Calculated properties

Task: estimate the DFT (r2SCAN) result for the (100) face of titanium monosilicide (TiSi) (Pnma, no. 62) (FeB type, b < c < a, 19.5 Å slab, stepped surface in a 4.99 × 7.26 Å cell, on one of the slab's two faces, Si atom 0.48 Å below the outermost atom) (remark: r2SCAN probably overstates the clean faces' magnetism).
Answer: net Bader charge -1.07 e, d$_{min}$(Si-Si) 2.384 Å and magnetic moment on the atom 0.03 μ_B

Q: What does DFT (r2SCAN) give for the (001) face of zirconium dioxide (ZrO$_{2}$) (P4$_{2}$/nmc, no. 137) (tetragonal structure, 15.7 Å slab, cut between atomic planes 0.56 Å apart, with O outermost on both sides, reconstructed in a cell of 3.60 × 7.20 Å, for the O atom 1.84 Å below the outermost atom)?
A: The net Bader charge is -1.34 e and the shortest O-Zr interatomic distance is 2.044 Å.

Q: What does DFT (r2SCAN) give for the (101) face of titania (TiO$_{2}$) (P4$_{2}$/mnm, no. 136) (rutile-type structure, 17.4 Å slab, cut between atomic planes 0.97 Å apart, with O outermost on both sides, reconstructed in a cell of 5.46 × 9.19 Å, for the O atom 2.32 Å below the outermost atom) (remark: may depend on the slab's thickness)?
A: The net Bader charge is -1.19 e and the shortest O-Ti interatomic distance is 1.842 Å.

Task: estimate the DFT (r2SCAN) result for the (111) face of aluminum nitride (AlN) (F$\bar{4}$3m, no. 216) (20.2 Å thick slab, stepped cut, 6.18 × 6.18 Å surface cell, γ = 60°, Al atom 1.58 Å below the topmost atom on one of the two faces) (remark: may depend on the slab's thickness).
Answer: net Bader charge 2.39 e and shortest Al-N interatomic distance 1.776 Å